First-principles data

BuNH2 adsorbed on α-cristobalite SiO2(101) with 4.9 single silanols per nm² (coverage 0.61 per nm², intact) was studied in r2SCAN+rVV10 (remark: this method missed its lab check), where its binding energy to the surface (negative if bound) equals -1.05 eV.
one Ru atom on free-standing pristine monolayer 1H-MoS2, at 4% biaxial tension (where it lands) was studied in r2SCAN+rVV10 (remark: this method missed its lab check), where its magnitude of z relative to the sheet midplane equals 2.63 Å.
CH3N(C)CCHN(CH2)CH2* → CH2N(CH2)CHC* + CH3NC* on Ni-terminated δ-Ni2Si(100) (b < a < c) was studied in harmonic transition-state theory on optB88-vdW//rev-vdW-DF2 (remark: the same calculation in rev-vdW-DF2 missed its lab check on barriers), where its log10 of the rate constant of the forward reaction in s⁻¹ at 200 °C equals 3.9, its log10 of the rate constant of the forward reaction in s⁻¹ at 300 °C equals 5.6, its log10 of the rate constant of the forward reaction in s⁻¹ at 400 °C equals 6.8 and its log10 of the reverse rate coefficient in s⁻¹ per surface site at 300 °C, for unit coverages of the reacting species equals 1.7.
The reaction O-H* + Hf(MeCp)2Me(OMe) → O-Hf(MeCp)2Me* + MeOH (Hf(MeCp)2Me(OMe) = methoxo(methyl)bis(methylcyclopentadienyl)hafnium) at a full inhibitor layer of trimethoxy(propyl)silane (bound by Si(nPr)(OMe)3 + H* → SiC5H13O2* + CH4O; 2.5 per nm²) on amorphous HfO2 with 6.7 OH/nm² (1.19 nm² cell, gas at 10 Pa) was studied in transition-state theory on r2SCAN+rVV10 (remark: not checked against measurements; a structure isn't fully relaxed; from a constrained structure, not a true saddle; one patch of a glass that a learned potential made; the final products' energy is unknown; with estimated vibrations), where its log10 of the site-normalized net reaction rate in s⁻¹ at 150 °C, with competing channels neglected equals -50.4, its log10 of the site-normalized net reaction rate in s⁻¹ at 250 °C, with competing channels neglected equals -41.5 and its log10 of the site-normalized net reaction rate in s⁻¹ at 350 °C, with competing channels neglected equals -35.5.
gaseous GaCl2(NEtMe) (name: dichloro(ethylmethylamido)gallium) was studied in r2SCAN-D4//ωB97X-D3(BJ) (remark: this method's mean absolute error is over its lab check's limit), where its vertical ionization energy equals 8.45 eV.
An O atom (bonded to 1 Ga and 3 Zn at 1.87 to 2.08 Å) in amorphous phase of In-Ga-Zn-O with 1:3:6 cation stoichiometry (defect-free, quenched sample 2) was studied in HSE06 on r2SCAN geometries (remark: such values missed their lab check; a learned potential made the glass), where its ¹⁷O quadrupole coupling C_Q (eQV_zz/h) equals 2.15 MHz.
Within ωB97M-V//ωB97X-D3(BJ), the gas-phase dissociation CoCp(CO)2⁺ → Co(CO)2 + Cp⁺ (remark: not checked against measurements; unsure, as CCSD(T) disagrees; the double hybrid and the other functionals disagree; may be wrong, to judge by measurements) is found to have a dissociation energy D_0 of 4.80 eV.
Within rev-vdW-DF2, the sublimation Ga2(tBu)4(CH5N2)2(s) → Ga2(tBu)4(CH5N2)2(g) (CH5N2 has SMILES CN[NH-]) (molecular crystal, space group P21/c, 4 formula units per primitive cell) (remark: this method missed its lab check on differences between like compounds; this functional's sublimation energies depend on the pseudopotentials) is found to have an energy of sublimation in the static-lattice approximation of 142.1 kJ mol⁻¹, a sublimation enthalpy at 298 K, estimated as the static lattice energy magnitude minus 2RT of 137.2 kJ mol⁻¹, a negative of the intermolecular contribution to the lattice energy (−U_inter) of 145.8 kJ mol⁻¹ and an energy change on relaxing an isolated molecule from its crystal geometry of -3.6 kJ mol⁻¹.
Within RPBE-D3//r2SCAN+rVV10, pyrrole adsorbed on bare α-Al2O3(0001) (coverage 0.73 per nm², intact) is found to have a binding energy to the surface (negative if bound) of -1.24 eV.
an intermediate of the gas-phase ligand exchange IrCp(CO)2 + AlCl3 → IrCl(CO)2 + AlCpCl2 (singlet, with both the old and the new bonds) was studied in ωB97X-D3(BJ), where its relative entropy at 298 K and 1 bar (vs. separated reactants) equals -173.3 J/(mol K) and its Hirshfeld charge of the first reactant fragment equals 0.18 e.
gaseous Et2S2 (name: diethyl disulfide) was studied in r2SCAN-D4//ωB97X-D3(BJ) (remark: this method's mean absolute error is over its lab check's limit), where its vertical ionization energy equals 8.42 eV and its electron affinity (adiabatic) equals 0.34 eV.
the gas-phase DEA reaction RhOF + e⁻ → RhF⁻ + O was studied in r2SCAN-D4//ωB97X-D3(BJ) (remark: not checked against measurements; a ground state's spin is unsure; an electronic state is unsure), where its thermochemical threshold at 0 K equals 3.10 eV.